cubic iridium (Fm-3m), (111) cleavage through a layer of substitutional Cr on Ir sites, 3.91 Cr per nm² or 1 per 4 primitive cells of the plane, neutral cell, cut between atomic planes 2.22 Å apart
functional: PBEsol on rescaled r²SCAN geometries
remark: the same calculation in r2SCAN missed its lab check
relaxed ΔW_sep per Cr atom (bulk-to-surface E_seg, negative if embrittling): 0.51 eV
relative change in relaxed cleavage energy compared with the pristine crystal: 6.1 %